Simulation summary

* Hf2Pd3Ag (space group P4mm): AM05 calculated VBM–CBM gap 0.0 eV